With r²SCAN, we obtain for an As vacancy with added F near the Al2O3/In-terminated InAs(001) interface (InAs side, 2.0 Å from interface 1, i.e. the upper (001) face of InAs with cation termination meeting Al2O3) (remark: one site in one model; one charge is only metastable; includes a wider rearrangement of the stack; its depth differs with its charge; the same calculation in HSE06 missed its lab check) a transition level above valence band of InAs (+2/+1) of 0.53 eV, a transition level above valence band of InAs (+2/0) of 0.38 eV and a transition level above valence band of InAs (+1/0) of 0.23 eV.

With HSE06, we obtain for an As-vacancy defect close to the HfO2-on-InAs(001) interface (InAs termination: In) (InAs side of interface 1 (upper cation-terminated (001) face, against HfO2), 1.9 Å deep, coordinated by 4 In) (remark: one site in one model; one charge is only metastable; includes a wider rearrangement of the stack; not converged with the cell's size; this method missed its lab check) a transition level above valence band of InAs (-1/-3) of 1.09 eV, a transition level below conduction band of InAs (-1/-3) of -0.84 eV, a transition level above valence band of amorphous HfO2 (-1/-3) of 3.57 eV, a transition level below conduction band of amorphous HfO2 (-1/-3) of 1.99 eV, a transition level above valence band of InAs (-2/-3) of 0.93 eV and a transition level below conduction band of InAs (-2/-3) of -0.69 eV.